α-cristobalite SiO2(101) with 4.9 single silanols per nm², C atom (in C3H9NSi; bonded to 3 H and N; one of 2 alike) of the adsorbed product of the step O-SiMe2(NMe2)* + H → O-SiMe(NMe2)* + CH4 (earlier: SiMe2(NMe2)2 binds at O-H and loses NMe2 as HNMe2), coverage 0.61 per nm² by PBEsol ΔSCF on r²SCAN+rVV10 geometries (remark: its lab check passed, but had no case like this; the product may have lower forms) → C 1s binding energy (referenced to the vacuum level of the adsorbate-free surface, calibrated to one measured line) 291.17 eV